DFT-r2SCAN gives the (1-11) facet of Mg2TlSn2As5 (space group P1, #1) (remark: may be polar) a surface energy of 0.7 J/m².